Simulation summary

crystal; symmetry; system; functional; remark; result
BaCaLa(100); P4/nmm, no. 129; 7.8 Å thin film; DFT (r2SCAN); -; average DOS within approximately ±0.2 eV of the Fermi level 1.631 states/eV per atom
NdTe (neodymium monotelluride); -; (001)-oriented film, approx. thickness 10 Å, La instead of the outermost Nd; PBEsol+U; doubtful: the run may have ended in a false, metastable or unconverged electronic or spin state; "average DOS within approximately ±0.2 eV of the Fermi level 0.610 states/eV per atom; spin polarization near the Fermi level 30.42 %; largest single-site spin moment (m_max) 3.654 μ_B"
W2MoTe6; P-6m2, no. 187; Nb on the Mo site, 1 of 4 replaced; vdW-DF-cx; doubtful: it includes the strain energy of another functional's geometry; substitutional energy -0.59 eV
Lu2Au2In; P4/mbm, no. 127; -; rMS-RPBEl; -; average DOS within approximately ±0.4 eV of the Fermi level 0.515 states/eV per atom
Ti4WCo3; P4/mmm, no. 123; -; MACE-MPA-0 (machine-learned potential); -; formation energy -0.28 eV/atom
SrIrNiZn; -; (11-20)-oriented film, ~8 Å thick; DFT-PBEsol; -; average DOS within approximately ±0.2 eV of the Fermi level 0.791 states/eV per atom
Pt4SSe6Te; P1, no. 1; As on the S site, 1 of 4 replaced; r2SCAN+rVV10; -; "a-axis lattice constant 3.759 Å; length of lattice vector b 6.507 Å; c 11.07 Å; mean distance between the dopant and its 3 nearest neighbours 2.524 Å; change in cell volume per atom -0.419 %"
Zr6GeSb2; P-62m, no. 189; -; r2SCAN+SOC; doubtful: it includes the strain energy of another functional's geometry; formation energy -0.81 eV/atom
Ti7Bi; I4/mmm, no. 139; Mn on the Ti site (next to 4 Bi and 8 Ti), 1 of 28 replaced; DFT (r2SCAN); -; "average DOS within approximately ±0.4 eV of the Fermi level 1.073 states/eV per atom; spin polarization near the Fermi level -1.45 %; cell spin magnetic moment 8.889 μ_B; largest single-site spin moment (m_max) 4.077 μ_B"
MoNi2(001); I4/mmm, no. 139; 16.1 Å thin film; MACE-MPA-0 (machine-learned potential); -; E_surf 2.36 J m-2
Cu7Zn2; P-62m, no. 189; -; DFT (r2SCAN); -; mean atomic volume 11.9 Å^3/atom
W7Mo5; C2/m; (100) surface, 13.3 Å film; HSE12s; doubtful: it includes the strain energy of another functional's geometry; E_surf 3.61 J m-2
SrCdAsI; R-3m; sheet, 2 layers; DFT-PBEsol; -; IP 5.46 eV
CsCrTe2; R3m; -; HSEsol; -; "computed largest energy gap near the Fermi level 0.783 eV; computed E_gap (HOMO-LUMO) 0.783 eV; largest single-site spin moment (m_max) 3.432 μ_B"
SrZnCl4(001); I4_1/a, no. 88; 7.1 Å thin film; hybrid DFT (HSE06); -; computed smallest valence-to-conduction band gap at the same k-point 5.954 eV
HfIn2; -; (010)-oriented film, ~14 Å thick; DFT (r2SCAN); -; average DOS within approximately ±0.2 eV of the Fermi level 0.341 states/eV per atom